Computed values

Task: estimate the r2SCAN with semicore states result for an O atom (bonded to 2 In and 2 Zn at 1.96 to 2.42 Å) in amorphous InGaZnO4 (defect-free, quenched sample 3) (remark: such values missed their lab check; a learned potential made the glass).
Answer: C_Q (e²qQ/h) of ¹⁷O 3.11 MHz